- amorphous SiOCN (hydrogen content 11 at.%, cell composition Si40O40N18C10H14), reaction Si-C + HCl → Si-Cl + H-C of one molecule with one Si-C bond, single representative site, Si-C length 1.88 Å, attacked Si coordination 2 O + 2 C, leaving C coordination 2 H + 2 Si, angles at C of 106, 107 and 120 deg to the bond, intact molecule beside it: r2SCAN+rVV10 (remark: the glass is a bond-switching model) Si(attacked)–C(leaving) distance 1.88 Å, Si–Cl_mol distance at the attacked Si 4.13 Å, separation between the incoming molecule's Cl and the transferred H 1.32 Å, separation between the departing carbon and the hydrogen being transferred 4.48 Å